According to DFT-PBE, MnZnSeS in P3m1 (-1.6% biaxial strain in the (0001) plane) has a magnetization M of 1.25 μB per atom. At the DFT (r2SCAN) level, CrCdAgF6 in P-31c shows a magnetization M of 0.33 μB per atom.